NbV5 (space group P2/m) by r2SCAN => DOS within ~0.4 eV of EF 1.533 states/eV per atom
Zr3NbSi4C8 (space group Pm), P on the C site (PC) (site 1 of 8), 1 in 16 by r2SCAN => substitutional energy 1.17 eV
Si20C19Br (space group P3m1) by HSE06 (remark: doubtful) => largest local magnetic moment (spin contribution) 0.094 μ_B
Sc2Co6B (space group Fm-3m), neutral B-on-Co antisite, 36-atom cell by r2SCAN => DOS within ~0.4 eV of EF 0.716 states/eV per atom, spin polarization near EF -67.49 %, net spin magnetization integrated over the cell 15.31 μ_B, largest local magnetic moment (spin contribution) 1.610 μ_B
In2AlN2As (space group Imm2), Hg on the In site (HgIn), 1 in 10 by HSE06 => substitutional energy 2.09 eV
Sc4AgCu2Ga(10-10) slab (space group R-3m), 6.7 Å film by HSE06 (remark: doubtful: it includes the strain energy of another functional's geometry) => E_surf 1.48 J/m²
Cd5Zn2S7 (space group P1), Hg on the Cd site (HgCd) (site 5 of 5), 1 in 10 by HSE06 => computed widest gap in the density of states around EF 2.177 eV, computed occupied-unoccupied gap 2.177 eV
Ir8Rh (space group I4/mmm) by r2SCAN => DOS within ~0.2 eV of EF 0.883 states/eV per atom
AgGe2P3 (space group Cc) by SevenNet-0 (machine-learned potential) => ΔEf -0.01 eV atom⁻¹
Zr2Al3 (space group Fdd2), Ti on the Zr site (TiZr), 1 in 12 by PBEsol => DOS within ~0.4 eV of EF 0.595 states/eV per atom
ZnCd4SeS4 (space group P1) by HSE06 => computed band gap Eg 2.14 eV
zirconium orthosilicate (space group I41/amd), Cr on the Si site (CrSi), 1 in 8 by r2SCAN (remark: doubtful) => substitutional energy 3.55 eV
ScGeBiTe4, Cl on the Te site (ClTe) (next to 3 Bi) in a sheet, 1 in 16 by r2SCAN (remark: doubtful) => vacuum work function 5.10 eV
RuFeAl2 (space group Fm-3m) by MS-PBEl (remark: doubtful: it includes the strain energy of another functional's geometry) => ΔEf -0.49 eV atom⁻¹
Cu2BiF8 (space group C2/m) by optB88-vdW (remark: doubtful: it includes the strain energy of another functional's geometry) => ΔEf -1.85 eV atom⁻¹
CrMnRuAs (space group F-43m), (110) surface, 8.3 Å film by r2SCAN => vacuum work function 4.13 eV
ZrAuGa, (11-20) film, about 9 Å thick by HSEsol => DOS within ~0.2 eV of EF 0.535 states/eV per atom
CaLaO4(010) slab (space group Cm), 8.0 Å film by AM05 => vacuum work function 4.12 eV
Ti2IrRh9 (space group P4/mmm), neutral Rh monovacancy (VRh) (site 2 of 4), 48-atom cell by r2SCAN => DOS within ~0.4 eV of EF 0.911 states/eV per atom
La4As2SbBi (space group P2/m), neutral La monovacancy (VLa) (next to 3 As, 1 Bi and 2 Sb), 32-atom cell by r2SCAN => DOS within ~0.4 eV of EF 0.197 states/eV per atom
PdTe2 (space group P-3m1), In substituting for Pd, 1 in 9 by r2SCAN+rVV10 => substitutional energy 0.84 eV
Ni2In3 (space group P-3m1) by PBEsol => DOS within ~0.4 eV of EF 0.342 states/eV per atom
LiC2HO2(010) slab (space group P-1), 14.1 Å film by PBEsol => E_surf 0.29 J/m²
ScZn3AlO6 (space group R3m), neutral O monovacancy (VO) (site 2 of 6), 33-atom cell, from the pure elements by HSE06 (remark: doubtful: it includes the strain energy of another functional's geometry) => ΔEf 4.06 eV
ZrTi2VN4 (space group R-3m), (11-20) surface, 4.5 Å film by PBEsol => vacuum work function 3.33 eV
ScCu4P2(11-20) slab (space group R-3m), 9.8 Å film by PBEsol => E_surf 1.34 J/m²
Hf3Pt2Se10 (space group C2/m), sheet, 1 layer by rVV10 => reciprocal of the direction-averaged inverse hole effective mass 0.406 m0
Y3IrO(100) slab (space group Cmcm), 3.7 Å film by HSE06 (remark: doubtful: it includes the strain energy of another functional's geometry) => E_surf 0.81 J/m²
Pb2ZnHgTe4 (space group P2/m) by HSE06 => computed band gap Eg 0.00 eV
Ti2VMo2, (0001) film, about 14 Å thick (on the ordered crystal's own axes) by LDA => computed band gap Eg 0.00 eV
Mn2Fe3Ni2 (space group C2/m) by PET-OMat-S (machine-learned potential) (remark: not the ground state; without LO-TO splitting) => ω_max(Γ) 265 cm^-1
MgCd4Zn3S8 (space group Cm) by SevenNet-l3i5 (machine-learned potential) => bulk elastic modulus 58 GPa